First-principles data

crystal & case & theory & remark & lattice thermal conductivity at 300 K (with only the defect's force-constant change) [W/(m K)] \\
\hline
4H-SiC & F-for-C substitution (FC), 4H structure, h site of the C sublattice, defect charge +3, 1 × 10^20 defects per cm³, scattering by free carriers omitted, mean over directions & r2SCAN + T-matrix and Boltzmann transport & this method missed its lab check on dopants that give free carriers; the defect's scattering is probably a little low; rough, as a distortion around the defect is nearly unstable & 183 \\